DFT results

At the MEAM (force field) level, hexagonal close-packed Ca (started as Cmcm) shows a structural energy difference ΔE relative to the fcc phase of 5.02 meV/atom.